{"formula": "VCoGe", "sg": "Pnma", "case": "under biaxial strain of -1.6% in the (001) plane", "xc": "DFT (r2SCAN)", "maximum first-shell Co–neighbour separation r_max [angstrom]": 2.878, "lattice strain perpendicular to the (001) planes [%]": 1.411}
{"formula": "Fe2CoNi5", "sg": "Pmmm", "case": "+2.4% uniaxial strain along [001]", "xc": "DFT (PBEsol)", "maximum first-shell Co–neighbour separation r_max [angstrom]": 2.491, "mean lateral strain ε_lat [%]": -0.825}
{"formula": "MnFe3Co3", "sg": "Fmm2", "case": "+2.4% uniaxial strain along [010]", "xc": "DFT (r2SCAN)", "maximum first-shell Co–neighbour separation r_max [angstrom]": 2.515, "mean lateral strain ε_lat [%]": -0.451}
{"formula": "YCoIr₄", "sg": "Cmmm", "case": "at 2.5 GPa", "xc": "DFT (r2SCAN)", "maximum first-shell Co–neighbour separation r_max [angstrom]": 2.544, "volume change [%]": -1.041}
{"formula": "HfCoGa₂", "sg": "Cmcm", "xc": "DFT (r2SCAN)", "maximum first-shell Co–neighbour separation r_max [angstrom]": 2.867}
{"formula": "Co₃PtNi₂", "sg": "P2/m", "case": "uniaxial [010] strain of +1.5%", "xc": "DFT (PBEsol)", "maximum first-shell Co–neighbour separation r_max [angstrom]": 2.583, "mean lateral strain ε_lat [%]": -0.396}
{"formula": "Ta₂Ir₅Co", "sg": "Amm2", "case": "under biaxial strain of +1% in the (001) plane", "xc": "DFT (r2SCAN)", "maximum first-shell Co–neighbour separation r_max [angstrom]": 2.797, "lattice strain perpendicular to the (001) planes [%]": -0.660}
{"formula": "FeCoNi₂B₄", "sg": "Pm", "case": "uniaxial [100] strain of +1.5%", "xc": "DFT (r2SCAN)", "maximum first-shell Co–neighbour separation r_max [angstrom]": 2.149, "mean lateral strain ε_lat [%]": -0.488}